Computed values

Calculations on electrons in SrMgF4 (Cmcm) with HSE06 with spin–orbit coupling yield a Seebeck coefficient at 900 K (doping 1e+18 per cm³) of -565 μV/K, a Seebeck coefficient at 900 K (doping 1e+19 per cm³) of -368 μV/K and a Seebeck coefficient at 900 K (doping 1e+20 per cm³) of -181 μV/K.

Calculations on monoclinic CuAl5Se8 (C2, No. 5) with DFT-r2SCAN yield a band edge's slope at 300 K (valence edge at a fixed lattice) of 0.21 meV/K, a band edge's zero point shift (valence edge at a fixed lattice) of 62 meV and a band edge's shift at 300 K (valence edge at a fixed lattice) of 103 meV.